According to DFT-r2SCAN, MoO4Sn (space group P21/c, No. 14) has an average volume per atom of 12 Å³/atom.

At the r2SCAN+rVV10 level, Cl8S3SeSn2Zn4 (space group P2/c, No. 13) shows an average volume per atom of 25 Å³/atom.